First-principles data

At the r²SCAN level, CuMn2GeS4 in I-42m shows an rms atomic displacement of copper per Cartesian direction at 0 K of 0.056 Å, an rms atomic displacement of manganese per Cartesian direction at 0 K of 0.053 Å, an rms atomic displacement of germanium per Cartesian direction at 0 K of 0.046 Å and an rms atomic displacement of sulfur per Cartesian direction at 0 K of 0.057 Å.

According to r²SCAN+SOC, Cd5OS4 in I-4m2 (remark: The undoped crystal's own electrons and holes change the coefficient by 10 μV/K or more up to 10¹⁸ per cm³ at 900 K, and the second set's often at heavier doping and lower temperature too. Those values hang on the gap, and on giving electrons and holes the same relaxation time. r2SCAN usually makes a gap too narrow. HSE06 gives these bands a gap of 1.73 eV) has an electrical conductivity per relaxation time σ/τ of the undoped material at 600 K of 0.00011 ×10¹⁸ per Ω m s.

According to DD-RSH-CAM, a missing Sb atom in double perovskite Sr₂ScSbO₆ in P2₁/c (remark: further charges may be stable) has a (−1/−5) CTL above the VBM of 3.29 eV and a (−1/−5) CTL below the CBM of 4.05 eV.

According to r²SCAN+rVV10 with HSE06 band edges, Mn on Mg's site in MgHgZn2Se4 in I-42m (in the growth that favours it most) has a ΔE_f(q = +2) with the Fermi energy at the VBM of -0.08 eV, a ΔE_f(q = +1) with the Fermi energy at the VBM of -0.20 eV and a ΔE_f(q = 0) with the Fermi energy at the VBM of 0.01 eV.

According to r²SCAN+SOC, Li₄Ba₃Sn₈ in C2/m (remark: The undoped crystal's own electrons and holes change the coefficient by 10 μV/K or more up to 10²⁰ per cm³ at 300 K, up to 10²¹ at 600 K and up to 10²¹ at 900 K, and the second set's often at heavier doping and lower temperature too. Those values, of which some even have their sign reversed, hang on the overlap, and on giving electrons and holes the same relaxation time. r2SCAN can close a real gap. HSE06 gives these bands no gap) has a Seebeck coeff. (intrinsic, 3rd most conductive direction, 300 K) of -9 μV/K and a Seebeck coeff. (intrinsic, 3rd most conductive direction, 600 K) of 1 μV/K.

At the r²SCAN level, Y3RhIrPtZn3 in P-6 shows a zz component of the Ir electric-field-gradient tensor in its principal axis system of 26.9 ×10²¹ V/m² and an Ir quadrupolar asymmetry parameter η_Q of 0.00.

At the r²SCAN+SOC level, RbRhTeO₆ in P312 shows a m_L(Rh) with spins along the c direction of 0.007 μ_B, a m_L(O) with spins along the c direction of 0.006 μ_B, a μ_orb of Rh (spins ∥ a) of 0.054 μ_B and a μ_orb of O (spins ∥ a) of 0.006 μ_B.

At the r²SCAN level, La₈RhPt₂ in C2/m shows a zz component of the Pt electric-field-gradient tensor in its principal axis system of 21.5 ×10²¹ V/m² and a Pt quadrupolar asymmetry parameter η_Q of 0.41.

At the r²SCAN+rVV10 level, Au2SiS3 in Cmc21 shows a zz component of the Au electric-field-gradient tensor in its principal axis system of -40.1 ×10²¹ V/m², an Au quadrupolar asymmetry parameter η_Q of 0.39, an absolute value of eQV_zz/h at the gold nucleus of 531 MHz and a highest Au NQR frequency of 272 MHz.

At the r²SCAN with HSE06 band edges level, interstitial O in LiTaO₃ in Pnma (growth conditions giving the lowest defect formation energy) (remark: further charges may be stable) shows a defect formation energy E^f for a mid-gap Fermi level of 3.05 eV.

At the r²SCAN+rVV10 shifted to the HSE06 gap level, TlReOCl₄ in C2/m shows a direct contribution to the absorption coefficient at 589 nm of 25 per μm.

At the r²SCAN+SOC level, Ti₄MoAu₃ in P4/mmm shows an anisotropy constant K of 3.13 MJ/m³, an E_MAE of 1.3 meV per magnetic atom and a μ₀H_K of 33 T.